Compound  Space group  System  Functional  Remark  Result
AgCu2Sn  P-6m2, #187  -  PET-OMAD-S (machine-learned potential)  -  elastic constant C11 95.19 GPa; elastic constant C12 106.6 GPa; elastic constant C13 74.95 GPa; elastic constant C33 143.5 GPa; elastic constant C44 33.37 GPa
Ga2AlAs3  Cmc21  (110) surface, 11.8 Å film  DFT-LDA  -  ionization potential 5.31 eV
Si2GeC  P3m1, #156  -  DFT (PBEsol)  -  volume 15.1 Å³/atom
LaIrSi3  I4mm, #107  Al substituting for Si (5-fold site), doped with 3.7% aluminum  r2SCAN meta-GGA  -  lattice constant a 4.291 Å; lattice constant c 9.898 Å; mean distance from the doped site to its 5 nearest neighbours 2.633 Å; change in volume per atom 0.393 %
MgCuP  Pnma, #62  Cd substituting for Cu, substitution level 1/8  revPBE  doubtful: it includes the strain energy of another functional's geometry  substitution energy 1.76 eV
ordered InAs0.5Sb0.5  P3m1, #156  neutral antisite Sb on the In sublattice (next to 1 As and 3 Sb), 36-atom cell, chemical potentials of the pure elements  r2SCAN meta-GGA  doubtful  formation energy 1.70 eV
ordered Sn0.25Si0.75O2  Cmmm, #65  neutral vacant O site (next to 1 O, 2 Si and 1 Sn), cell size N_atoms = 24  DFT (PBEsol)  -  theoretical widest gap near the Fermi level 2.894 eV; theoretical gap between filled and empty levels 2.894 eV
Mg5Au  R32, #155  Cu substituting for Au, substitution level 1/4  r2SCAN meta-GGA  doubtful  density of states within about 0.4 eV of the Fermi level 0.316 states/eV per atom